First-principles data

| Crystal | Space group | Theory | Result |
|---|---|---|---|
| Li2GeSe3 | Cc, no. 9 | GGA-PBEsol | heat of formation -0.76 eV/atom |
| Al3As2Se | P-3m1, no. 164 | r²SCAN | theoretical energy band gap 0.00 eV |